Crystal & Space group & System & Method & Remark & Result \\
\hline
α-Al2O3 & R-3c & Pt on Al's site, charge -3, Pt relaxed off the site, no free-carrier scattering, averaged over directions & r2SCAN + T-matrix and Boltzmann transport & this method missed its lab check on dopants that give free carriers; the defect's scattering is probably a little low; may not be converged in the phonon mesh & threshold defect concentration (lowering the lattice thermal conductivity at 300 K by 10%) 6.9e+18 cm⁻³; threshold defect concentration (lowering the lattice thermal conductivity at 300 K by 50%) 1e+20 cm⁻³ \\
monoclinic zirconium(IV) oxide & P2$_{1}$/c, #14 & substitutional C impurity at the O site, O_3c site, defect charge -2, scattering by carriers omitted, directional average & r2SCAN + T-matrix and Boltzmann transport & this method missed its lab check on dopants that give free carriers; the defect's scattering is probably a little low; the host's anharmonic force constants fit less well than usual & threshold defect concentration (lowering the lattice thermal conductivity at 300 K by 10%) 8.2e+19 cm⁻³ \\
zincblende boron monophosphide & F-43m, #216 & Ta interstitial, q = +1, no scattering by free electrons or holes & r2SCAN + T-matrix and Boltzmann transport & this method missed its lab check on dopants that give free carriers & threshold defect concentration (lowering the lattice thermal conductivity at 300 K by 10%) 5e+17 cm⁻³; threshold defect concentration (lowering the lattice thermal conductivity at 300 K by 50%) 9.2e+18 cm⁻³ \\
zincblende GeSi & - & substitutional Ir impurity at the Si site, ordered host, defect in charge state +1, excluding free-carrier scattering & PBEsol (partly with r2SCAN force constants) + T-matrix and Boltzmann transport & the same calculation in r2SCAN missed its lab check on dopants that give free carriers; from a small supercell, whose images affect the defect strongly; the real, disordered material conducts heat much less well & threshold defect concentration (lowering the lattice thermal conductivity at 300 K by 10%) 8.1e+17 cm⁻³; threshold defect concentration (lowering the lattice thermal conductivity at 300 K by 50%) 3.1e+19 cm⁻³ \\